interstitial O atom in the vicinity of the a-SiO₂/a-InGaZnO₄ interface, 1.8 Å from interface 1 in a-SiO₂, bonded to 2 Si for q = +2 and to 2 Si for q = -2 by r2SCAN (remark: one site in one model; includes a wider rearrangement of the stack; the defect moves or rebonds away from this site; not converged with the cell's size; an unsure charge correction; its depth differs with its charge; the same calculation in HSE06 missed its lab check) → effective correlation energy U_eff at charge state +1 -0.57 eV